Computed values

monoclinic HfO2 [P21/c], Nb on Hf's site next to Sn on Hf's site, charge -2, spin 1/2, about C1 symmetry, nucleus: Nb with 7 O at 1.95 to 2.28 Å, part of the defect and with the most spin; HSE; spin-up minus spin-down electron count in the atom's Voronoi cell: 0.767 electrons; atomic s spin population ρ_s (PAW sphere): 0.005 electrons; p contribution to the site's PAW-sphere spin magnetisation: 0.006 electrons; N_d↑ − N_d↓ in the atom's PAW sphere: 0.749 electrons